* HfCo6Ge6 (space group P6/mmm): r2SCAN density of states within about 0.4 eV of the Fermi level 0.567 states/eV per atom
* vanadium(V) oxide (V2O5) (space group No. 55): r2SCAN electron effective mass 1.01 electron masses
* CB4Cl6O (space group No. 160), +1.5% shear strain between [0001] and [11-20]: DD-RSH-CAM computed band gap 7.73 eV
* MgZr3As (space group No. 221): MACE-MPA-0 (machine-learned potential) bulk modulus 80 GPa
* Si2HCl5 (space group No. 14), +3.6% uniaxial strain along [001]: HSE06+D3 computed smallest direct gap 6.202 eV
* carbon disulfide (CS2) (space group No. 62): rev-vdW-DF2 hole mass (harmonic mean over directions) 1.564 m_e
* HfIrIn5 (space group No. 123): r2SCAN formation energy -0.21 eV per atom
* V2GaC MAX phase, -1% biaxial strain in the (0001) plane: CHGNet 0.3.0 (machine-learned potential) volume 12.0 Å³ per atom
* Ba6SSe3Te2 (space group No. 12), -1.6% biaxial strain in the (100) plane: PET-OMat-S+D3(BJ) (machine-learned potential) volume 36.6 Å³ per atom
* Ba2AuN (space group R-3m): MS-B86bl volume 28.8 Å³ per atom
* Sc2NO (space group No. 166): r2SCAN+SOC density of states within about 0.2 eV of the Fermi level 0.265 states/eV per atom
* YGaSn (space group No. 191), on the lattice of PuGaSn: PBEsol+SOC density of states within about 0.2 eV of the Fermi level 0.496 states/eV per atom